Simulation summary

With r2SCAN, we obtain for N5 Ti3 W1 (#156) an average volume per atom of 10 A^3/atom. Calculations on Li2 Pt1 Si1 (#216) with r2SCAN yield a bulk modulus B of 110 GPa.